Crystal & Symmetry & System & Theory & Result \\
\hline
Sn₅InTe₄ & I4/mmm & - & r2SCAN meta-GGA & net moment 0.0 μB per atom \\
NaAlTe2 & Ibam & - & r2SCAN meta-GGA & electronic permittivity by r2SCAN 6.62 \\
Al₁₂CuTb₄ & Im3̄m & - & r2SCAN meta-GGA & product of λ and the phonons' mean square energy in r2SCAN 180 meV²; logarithmic mean energy of the phonons that couple in r2SCAN 20.8 meV \\
BaHgGeSe4 & Ama2 & - & strained cells' levels (r2SCAN, without spin-orbit coupling) & holes' deformation potential 1.3 eV \\
tetragonal lanthanum carbide & - & - & GGA-PBEsol & mean linear thermal expansion at 300 K in the full quasi-harmonic approximation by PBEsol 9.7 10⁻⁶/K; share of the positive part of the expansion at 300 K that modes with a negative Grüneisen parameter cancel, by PBEsol 1 % \\
YBiGaAlO6 & P21 & - & r2SCAN meta-GGA & shear modulus 97 GPa; Young's modulus 250 GPa \\
(0001) Ti₄SiC₃ surface & P6₃/mmc & - & r2SCAN meta-GGA & surface energy 2.8 J/m² \\
BeB₂O₄ & R3̄ & temperature: 300 & HSE06 hybrid DFT & lattice thermal conductivity in its best direction at 300 K by the Boltzmann equation in HSE06 132.98 W/(m K); mean lattice thermal conductivity with one isotope of each element at 300 K by the Boltzmann equation in HSE06 101.90 W/(m K); share of the heat-carrying phonons' scattering that is by four-phonon collisions at 300 K by the Boltzmann equation in HSE06 2.0 %; free path beyond which half of the heat is carried at 300 K by the Boltzmann equation in HSE06 309.8 nm; lattice thermal conductivity along a at 300 K by the Boltzmann equation in HSE06 83.62 W/(m K); lattice thermal conductivity along b at 300 K by the Boltzmann equation in HSE06 83.62 W/(m K) \\
CdMg₃Po₄ & P3̄m1 & - & r2SCAN+rVV10 & shear modulus 15 GPa; Young's modulus 42 GPa \\
Mn₂CoO₃ & P4₂/mmc & temperature: 300 & Boltzmann equation in r2SCAN+U & mean width of the phonons, as a share of their frequency, at 300 K by the Boltzmann equation in r2SCAN+U 2.53 %; share of the lattice thermal conductivity that is tunnelling between modes at 300 K by the Boltzmann equation in r2SCAN+U 4.42 % \\
ZrNb2C3 & P-3m1 & - & r2SCAN meta-GGA & theoretical band gap 0.0 eV \\
Pb₄SrSe₅ & R3̄m & - & r2SCAN+rVV10 & shear modulus 30 GPa; Young's modulus 75 GPa \\
CrUTiO6 & P312 & - & r2SCAN meta-GGA & shear modulus 77 GPa; Young's modulus 206 GPa \\
ScYLi₂Ge₂ & P4̄m2 & - & r2SCAN meta-GGA & energy of formation -0.6 eV per atom \\
carbon dioxide (CO₂) & R3̄m & - & rev-vdW-DF2 & net moment 0.0 μB per atom \\
RuTcB₄ & Pmmn & - & r2SCAN meta-GGA & bulk modulus 319 GPa \\